Calculated properties

strontium phosphide (Sr₄P₃) (space group I4̄3d) by r²SCAN+rVV10 => Sr 4d partial density of states at the Fermi level per eV per Sr atom 0.31, P 3p partial density of states at the Fermi level per eV per P atom 1.68
intermetallic Ti₃Ta₂Nb₂ (space group C2/m) by r2SCAN => Ti 3d partial density of states at the Fermi level per eV per Ti atom 1.23, Ta 5d partial density of states at the Fermi level per eV per Ta atom 0.93, Nb 4d partial density of states at the Fermi level per eV per Nb atom 0.90
iron tantalum sulfide (FeTa₂S₆) (space group C2/m) by r²SCAN+rVV10 => Fe 3d partial density of states at the Fermi level per eV per Fe atom 0.49, Ta 5d partial density of states at the Fermi level per eV per Ta atom 0.17, S 3p partial density of states at the Fermi level per eV per S atom 0.055
intermetallic Fe₅Pt₆Zn (space group C2/m) by r2SCAN => Fe 3d partial density of states at the Fermi level per eV per Fe atom 0.53, Pt 5d partial density of states at the Fermi level per eV per Pt atom 0.18, Zn 3d partial density of states at the Fermi level per eV per Zn atom 0.011
Ti4NbBi4 (space group I4/m) by r2SCAN => Ti 3d partial density of states at the Fermi level per eV per Ti atom 1.14, Nb 4d partial density of states at the Fermi level per eV per Nb atom 0.47, Bi 6s partial density of states at the Fermi level per eV per Bi atom 0.010, Bi 6p partial density of states at the Fermi level per eV per Bi atom 0.16
lanthanum copper indium germanide (La₂Cu₄InGe₃) (space group P4̄m2) by r2SCAN => Ge 4p partial density of states at the Fermi level per eV per Ge atom 0.36
La6PtAg (space group I4/mmm) by r2SCAN => La 5d partial density of states at the Fermi level per eV per La atom 1.00, La 4f partial density of states at the Fermi level per eV per La atom 0.12, Pt 5d partial density of states at the Fermi level per eV per Pt atom 0.26, Ag 4d partial density of states at the Fermi level per eV per Ag atom 0.067
strontium nickel zinc phosphide (Sr₂NiZn₂P₃) (space group P6₃/mmc) by r2SCAN => Sr 4d partial density of states at the Fermi level per eV per Sr atom 0.12, Ni 3d partial density of states at the Fermi level per eV per Ni atom 1.23, Zn 3d partial density of states at the Fermi level per eV per Zn atom 0.001, P 3p partial density of states at the Fermi level per eV per P atom 0.19
NbCoP (space group Pnma) by r2SCAN => Nb 4d partial density of states at the Fermi level per eV per Nb atom 0.62, Co 3d partial density of states at the Fermi level per eV per Co atom 0.56, P 3p partial density of states at the Fermi level per eV per P atom 0.078
Sc4Ru2PdZn (space group R-3m) by r2SCAN => Sc 3d partial density of states at the Fermi level per eV per Sc atom 0.53, Ru 4d partial density of states at the Fermi level per eV per Ru atom 0.34, Pd 4d partial density of states at the Fermi level per eV per Pd atom 0.12, Zn 3d partial density of states at the Fermi level per eV per Zn atom 0.021
intermetallic Sr₄Mg₃Al₅ (space group P6₃/mmc) by r2SCAN => Sr 4d partial density of states at the Fermi level per eV per Sr atom 0.53, Al 3p partial density of states at the Fermi level per eV per Al atom 0.33
intermetallic LaYCuZn (space group P4mm) by r2SCAN => La 5d partial density of states at the Fermi level per eV per La atom 1.17, La 4f partial density of states at the Fermi level per eV per La atom 0.13, Y 4d partial density of states at the Fermi level per eV per Y atom 0.88, Cu 3d partial density of states at the Fermi level per eV per Cu atom 0.11, Zn 3d partial density of states at the Fermi level per eV per Zn atom 0.015